Relaxed structures from a DFT study of interstitial O near the interface of SiO2 on 4H-SiC(1-100)

They can include metastable forms and reference structures, such as a clean host or a free molecule. Learned potentials proposed many of the starting structures, and made any amorphous part.

A periodic cell (C160H8O139Si224, charge -2), relaxed in HSE06:
531
Lattice="12.3112 10.0772 0 -12.3112 10.0772 0 -0.1149 0.7693 25.09" pbc="T T T"
Si -4.679 5.153 0.213
Si 4.533 5.272 0.193
C -4.542 7.049 0.22
C 7.757 7.097 0.21
C -7.696 7.197 0.175
C 4.61 7.19 0.173
H -9.264 10.036 0.2
H 3.035 10.024 0.18
Si -4.686 15.27 0.211
Si 4.539 15.361 0.194
Si 1.484 5.27 0.346
C 1.497 7.149 0.267
Si -1.512 15.105 0.263
Si 1.499 15.402 0.348
C 1.506 17.29 0.26
Si -1.559 5.127 0.383
C -1.564 7.011 0.389
C -1.563 17.129 0.414
Si -2.931 12.848 1.019
Si -0.158 12.797 0.963
Si 3.049 2.776 1.142
Si -9.248 7.773 1.149
Si -6.136 7.776 1.068
Si 3.058 7.761 1.144
Si 6.172 7.777 1.067
Si -6.161 12.753 1.147
Si 2.998 12.867 1.134
C 6.084 14.649 1.069
C -6.242 14.652 1.056
C -3.197 14.701 1.133
Si -0.008 2.642 1.186
C -3.154 4.531 1.158
C -0.008 4.524 1.204
C 3.04 4.666 1.202
Si -3.093 7.739 1.221
Si -0.027 7.738 1.206
Si 9.232 7.747 1.219
C -9.256 9.639 1.224
C -3.124 9.609 1.202
C -0.081 9.591 1.213
C 3.035 9.628 1.205
C -6.136 9.652 1.184
C 6.163 9.66 1.182
C 9.193 9.66 1.205
Si 6.089 12.764 1.157
C 0.07 14.707 1.224
C 3.063 14.767 1.197
Si -0.04 17.831 1.204
C -0.066 19.725 1.219
Si -3.126 2.69 1.254
C 1.542 2.088 2.05
Si -7.702 10.286 2.037
Si 1.479 10.308 2.024
Si 4.582 10.286 2.029
C -7.74 12.181 2.014
C 1.49 12.19 1.998
C 4.545 12.182 2.014
C -1.564 2.078 2.092
Si -1.588 10.248 2.098
Si -10.804 10.273 2.059
Si -4.628 10.306 2.091
Si 7.666 10.267 2.104
Si 10.727 10.26 2.111
C -1.556 12.097 2.091
C -4.629 12.186 2.054
C 7.63 12.163 2.088
Si -6.198 5.216 2.886
Si -3.128 5.205 2.936
Si 6.122 5.212 2.873
C -6.156 7.115 2.866
C 3.057 7.136 2.931
C 6.152 7.118 2.865
Si -3.128 15.298 2.891
Si -0.012 15.301 2.946
C 3.059 17.222 2.936
Si -0.024 5.193 2.97
Si 3.053 5.249 2.96
C -3.099 7.093 2.97
C -0.022 7.085 2.965
Si 3.047 15.331 2.956
C -3.103 17.199 2.978
C -0.019 17.204 2.978
Si -1.566 2.699 3.847
Si 1.524 2.705 3.826
C -4.666 4.591 3.817
C -1.58 4.584 3.835
C 4.592 4.602 3.813
Si -4.642 7.743 3.815
Si -1.56 7.727 3.848
Si 7.668 7.735 3.819
Si -7.702 7.756 3.789
Si 1.515 7.755 3.825
Si 4.608 7.753 3.785
C -10.802 9.642 3.84
C -7.707 9.643 3.819
C 1.498 9.64 3.817
C 4.592 9.642 3.812
Si -7.722 12.787 3.798
Si -4.636 12.785 3.79
Si -1.568 12.769 3.798
Si 1.495 12.788 3.771
Si 4.562 12.788 3.798
Si 7.648 12.782 3.84
C -4.66 14.678 3.806
C -1.579 14.669 3.804
C 4.591 14.68 3.816
Si -1.561 17.815 3.846
Si 1.516 17.831 3.837
C 1.519 4.593 3.856
C -4.636 9.626 3.852
C -1.573 9.602 3.865
C 7.666 9.627 3.861
C 10.738 9.629 3.871
C 1.52 14.683 3.858
Si -0.026 0.186 4.727
C -0.023 2.083 4.72
Si -9.253 10.265 4.703
Si -6.174 10.273 4.706
Si -3.101 10.264 4.728
Si -0.032 10.266 4.711
Si 3.039 10.269 4.689
Si 6.12 10.266 4.708
Si 9.203 10.26 4.738
C -9.255 12.16 4.707
C -6.184 12.163 4.691
C -3.104 12.158 4.718
C -0.03 12.161 4.706
C 3.033 12.163 4.693
C 6.107 12.159 4.698
C 9.2 12.157 4.727
Si -4.652 5.228 5.59
Si -1.573 5.223 5.605
Si 1.509 5.229 5.62
Si 4.594 5.228 5.582
C -7.71 7.125 5.581
C -4.641 7.119 5.597
C -1.563 7.109 5.623
C 1.513 7.123 5.614
C 4.599 7.125 5.578
C 7.666 7.119 5.6
Si -4.648 15.301 5.575
Si -1.574 15.296 5.576
Si 1.509 15.303 5.614
Si 4.589 15.305 5.585
C -1.564 17.192 5.62
C 1.517 17.2 5.622
Si -6.179 12.783 6.447
Si -0.032 2.707 6.484
C -3.107 4.594 6.489
C -0.04 4.596 6.505
C 3.056 4.598 6.499
Si -6.175 7.749 6.472
Si -3.102 7.746 6.49
Si -0.03 7.745 6.501
Si 3.059 7.746 6.479
Si 6.134 7.745 6.472
C -9.261 9.633 6.486
C -6.176 9.635 6.484
C -3.096 9.632 6.506
C -0.03 9.631 6.497
C 3.045 9.634 6.477
C 6.129 9.633 6.484
C 9.213 9.632 6.51
Si -9.263 12.784 6.469
Si -3.099 12.783 6.475
Si -0.036 12.785 6.465
Si 3.036 12.784 6.457
Si 6.12 12.782 6.457
Si 9.208 12.783 6.492
C -6.188 14.671 6.466
C -3.105 14.673 6.479
C -0.043 14.675 6.496
C 3.055 14.675 6.502
C 6.121 14.67 6.471
Si -3.103 17.818 6.489
Si -0.03 17.817 6.502
Si 3.061 17.82 6.484
C -0.029 19.707 6.504
Si -7.718 10.262 7.35
Si 4.585 10.262 7.346
C -7.718 12.157 7.325
C 4.584 12.156 7.323
C -1.56 2.089 7.398
C 1.5 2.08 7.358
Si -10.802 10.262 7.372
Si -4.636 10.267 7.364
Si -1.559 10.269 7.387
Si 1.504 10.265 7.365
Si 7.67 10.263 7.366
Si 10.752 10.266 7.393
C -4.644 12.159 7.35
C -1.56 12.167 7.392
C 1.494 12.158 7.353
C 7.661 12.157 7.354
C -6.166 7.118 8.246
C 6.143 7.118 8.246
Si -6.187 15.303 8.226
Si 6.122 15.303 8.231
Si -3.103 5.23 8.261
Si -0.05 5.227 8.28
Si 3.055 5.225 8.278
C -3.1 7.122 8.271
C -0.038 7.119 8.291
C 3.062 7.119 8.271
Si -3.101 15.305 8.25
Si -0.052 15.302 8.271
Si 3.054 15.3 8.278
C -3.101 17.199 8.27
C -0.038 17.196 8.292
C 3.064 17.195 8.275
Si 1.488 2.698 9.12
C -4.655 4.596 9.096
C 1.489 4.589 9.149
Si -7.688 7.733 9.139
Si 1.513 7.745 9.148
Si 4.622 7.733 9.136
Si 7.675 7.748 9.145
Si -4.636 7.751 9.147
C -7.713 9.617 9.12
C -4.629 9.635 9.142
C 4.595 9.617 9.117
C 7.68 9.634 9.142
Si -7.716 12.783 9.07
Si -4.645 12.786 9.109
Si 1.485 12.775 9.114
Si 4.59 12.783 9.069
Si 7.662 12.786 9.114
C -4.654 14.674 9.091
C 1.487 14.666 9.146
Si 1.513 17.819 9.149
Si -1.559 2.714 9.18
C -1.584 4.606 9.213
C 4.61 4.595 9.165
Si -1.581 7.75 9.179
C -10.809 9.63 9.155
C -1.553 9.639 9.173
C 1.5 9.631 9.152
C 10.757 9.638 9.176
Si -1.559 12.791 9.172
C -1.585 14.683 9.208
C 4.609 14.672 9.167
Si -1.581 17.825 9.179
C -9.257 12.124 9.905
C -6.2 12.148 9.949
C 3.051 12.124 9.904
Si -9.25 10.227 10
Si 3.059 10.228 9.997
Si -6.18 10.266 9.983
Si -3.093 10.276 10.036
Si 6.127 10.265 9.982
Si 9.216 10.275 10.037
C 6.107 12.148 9.95
C -3.115 12.159 10.013
C 9.195 12.158 10.015
C -0.013 2.098 10.105
Si -0.023 10.271 10.076
C -0.015 12.175 10.101
Si -0.022 20.347 10.079
Si -4.663 5.236 10.836
Si -4.662 15.312 10.832
Si 1.481 5.236 10.91
C -7.644 7.115 10.928
C -4.63 7.135 10.934
C 1.517 7.126 10.929
C 4.666 7.115 10.925
C 7.679 7.135 10.932
Si 1.479 15.312 10.908
C 1.517 17.203 10.931
Si 4.649 5.221 10.969
Si -1.596 5.258 11.014
C -1.602 7.152 10.991
Si -1.597 15.334 11.008
Si 4.647 15.298 10.971
C -1.603 17.228 10.99
Si -9.276 12.776 11.597
Si 3.034 12.777 11.596
C 3.033 4.587 11.733
Si -6.241 12.755 11.695
Si 6.067 12.755 11.697
C 3.032 14.665 11.733
C -3.193 4.566 11.779
Si 3.11 7.696 11.764
Si -6.135 7.808 11.825
Si -0.031 7.762 11.802
Si 6.175 7.807 11.822
C -9.235 9.569 11.786
C 3.075 9.569 11.783
C -6.171 9.681 11.752
C -3.089 9.699 11.83
C 6.138 9.681 11.751
C 9.221 9.698 11.83
Si -3.102 12.765 11.778
Si 9.208 12.764 11.782
C -6.103 14.627 11.844
C -3.193 14.643 11.774
C 6.207 14.627 11.846
Si -0.033 17.837 11.803
Si 3.11 17.773 11.766
Si -0.012 2.751 11.915
C -0.047 4.648 11.924
Si -3.138 7.823 11.866
C -0.019 9.626 11.878
Si -0.014 12.829 11.911
C -0.049 14.725 11.922
Si -3.139 17.898 11.864
C -0.018 19.702 11.881
C 1.616 2.051 12.645
Si -7.718 10.282 12.636
Si 4.591 10.282 12.635
C 1.614 12.13 12.641
C -7.795 12.171 12.575
C -4.707 12.202 12.622
C 4.513 12.172 12.578
C 7.602 12.201 12.624
C -1.577 2.087 12.705
Si -10.739 10.221 12.681
Si 1.571 10.224 12.675
Si -4.661 10.337 12.656
Si 7.648 10.335 12.656
C -1.577 12.166 12.703
Si -1.549 10.295 12.783
Si 10.761 10.292 12.781
O -3.619 4.943 13.133
O -3.617 15.021 13.129
O 3.28 6.923 13.218
O 3.278 17.002 13.22
O -0.077 7.1 13.304
O -0.082 17.175 13.305
Si 2.986 5.334 13.432
Si 2.983 15.413 13.433
O -5.924 7.514 13.456
O 6.383 7.512 13.453
O -3.34 7.574 13.5
Si -5.158 14.524 13.5
Si 7.151 14.523 13.503
O -3.343 17.649 13.498
Si 0.082 5.506 13.608
Si 0.077 15.581 13.607
H -1.644 2.476 13.73
H -1.644 12.558 13.726
O 2.125 2.525 13.926
O 2.12 12.603 13.923
O -4.995 12.914 13.861
O 7.313 12.913 13.863
H -7.678 9.835 14.043
H 4.629 9.834 14.042
Si -8.546 12.858 14.105
Si 3.758 12.859 14.107
O 1.564 5.249 14.18
O -10.575 9.716 14.214
O -4.7 9.737 14.174
O 1.733 9.721 14.209
O 7.608 9.734 14.173
O 1.56 15.327 14.179
O 3.998 4.404 14.309
Si -4.652 8.112 14.325
Si 7.655 8.108 14.323
O 3.993 14.483 14.311
O -1.487 9.841 14.361
O 10.821 9.831 14.357
O -5.686 5.119 14.838
O -0.911 5.094 14.814
O -5.682 15.195 14.837
O -0.915 15.166 14.813
O -8.105 12.166 15.47
O 4.189 12.173 15.478
O 2.799 7.751 15.736
Si 1.769 9.01 15.653
Si 1.769 19.081 15.66
O 2.796 17.82 15.751
O -4.649 7.845 15.921
O 7.657 7.839 15.917
Si -1.118 9.428 15.888
Si -1.123 19.494 15.883
O 0.244 8.54 15.953
O 0.242 18.612 15.953
Si -0.96 4.684 16.377
O 5.084 6.417 16.448
Si -0.961 14.763 16.379
Si -6.198 15.243 16.362
Si 6.112 15.242 16.365
O -1.282 3.1 16.455
O -7.23 6.414 16.46
O -1.279 13.18 16.468
O -2.346 8.692 16.606
O -2.35 18.758 16.6
O -10.015 10.099 16.744
O 2.297 10.107 16.734
Si -8.318 7.53 16.838
Si 3.995 7.534 16.823
O -0.785 10.708 16.794
O 11.513 10.702 16.784
Si -8.103 12.917 16.902
Si 4.203 12.922 16.911
O -6.822 13.872 16.948
O 5.492 13.868 16.949
O 2.959 3.845 17.085
O -2.168 5.451 17.105
O -7.677 9.027 17.083
O 4.634 9.031 17.078
O 2.964 13.937 17.114
O 0.463 15.009 17.146
O -2.171 15.529 17.105
O 0.463 4.92 17.151
O -4.869 5.27 17.223
Si -3.797 8.365 17.238
Si 8.509 8.359 17.234
O -4.871 15.346 17.224
Si -0.61 2.034 17.468
Si -0.603 12.118 17.484
O 0.94 2.415 17.705
Si -8.708 10.15 17.712
Si 3.602 10.153 17.706
O 0.945 12.508 17.723
Si 1.545 3.911 17.842
O -8.115 11.647 17.912
O 4.196 11.648 17.915
Si 1.542 14.009 17.859
Si -3.511 5.532 18.003
O -4.518 9.645 17.977
O 7.786 9.641 17.966
Si -3.513 15.608 18.007
O 3.264 7.114 18.208
O 3.269 17.195 18.229
O -3.636 7.141 18.324
O -3.642 17.218 18.324
O -1.271 2.137 18.926
O -1.263 12.214 18.942
O -3.448 4.365 19.14
O -3.448 14.441 19.143
O -9.104 9.607 19.184
O 3.194 9.603 19.172
O 1.843 4.294 19.377
O 1.816 14.419 19.39
Si 3.336 8.027 19.549
Si -4.292 10.208 19.522
Si 8.013 10.201 19.511
Si -8.973 8.03 19.572
O 9.579 9.787 19.646
O -2.726 9.787 19.658
O -4.424 11.868 19.799
O 7.884 11.865 19.785
O 4.811 7.786 20.141
O -7.499 7.782 20.169
Si -3.763 13.344 20.332
Si 8.548 13.332 20.316
O 2.075 7.627 20.442
O -0.604 8.181 20.387
O -0.621 18.25 20.361
Si -1.034 2.163 20.531
O -5.306 9.315 20.474
O 6.996 9.319 20.467
Si -1.029 12.258 20.548
O 2.073 17.722 20.465
Si -1.638 9.387 20.783
Si -1.65 19.453 20.775
Si 1.219 4.326 20.87
Si 1.216 14.436 20.897
O 0.202 3.079 21.003
O 0.398 5.725 20.994
O 11.523 10.728 21.048
O 0.203 13.182 21.012
O -2.406 2.811 21.08
Si 0.62 7.329 21.068
Si -6.208 8.076 21.096
Si 6.096 8.071 21.077
O -0.788 10.741 21.066
O -2.406 12.896 21.089
O 0.407 15.837 21.062
Si 0.61 17.445 21.092
O 6.905 6.676 21.24
O -5.387 6.683 21.27
O -4.534 14.283 21.437
O 7.775 14.266 21.43
O 2.427 4.149 21.961
O -2.623 8.966 21.979
O 9.679 8.982 21.975
O 2.444 14.25 21.962
Si -4.511 5.648 22.181
Si -4.523 15.75 22.184
O -3.065 6.416 22.339
O -3.098 16.545 22.337
O -6.825 8.369 22.547
O 5.465 8.355 22.525
O 0.668 7.777 22.597
O 0.613 18.007 22.588
Si -2.922 7.865 23.092
O 2.93 8.949 23.143
O -9.382 8.958 23.125
Si -2.928 17.98 23.121
Si 2.736 4.501 23.518
Si 2.761 14.613 23.517
Si -7.851 8.934 23.641
Si 4.469 8.927 23.639
O -4.974 5.453 23.731
Si 1.404 8.718 23.667
O 0.692 10.174 23.654
O -11.542 10.322 23.705
O -5.014 15.576 23.724
Si 1.403 18.883 23.677
O 4.073 5.427 23.768
O -7.39 10.499 23.774
O 4.973 10.488 23.759
O 4.117 15.524 23.761
O 1.44 5.387 23.94
O -4.295 8.175 23.929
O 7.978 8.239 23.918
O -4.718 10.807 23.852
O -1.84 10.972 23.949
O 7.649 10.982 23.887
O 10.497 10.99 23.914
O 1.49 15.534 23.93
H -1.44 16.1 23.908
H -1.628 5.472 24.063
O -1.651 8.09 24.071
O -1.705 18.322 24.124
Si -0.327 1.043 24.596
O 2.867 3.255 24.584
Si -0.316 11.047 24.577
Si -6.151 11.171 24.572
Si -3.311 11.204 24.615
Si 6.174 11.193 24.581
Si 9.072 11.288 24.634
O 2.91 13.367 24.571
O 0.188 12.561 24.749
O -0.083 2.662 24.794
O -6.373 12.775 24.757
O -3.577 12.769 24.803
O 5.964 12.8 24.767
O 9.07 12.911 24.841
O -1.628 14.123 25.063
